Simulation summary

hexagonal PbCuSc (P-62m) by WC => computed band gap 0.00 eV
rhombohedral CoBiO3 (R3m) by r2SCAN => total magnetic moment per atom 0.46 Bohr magnetons per atom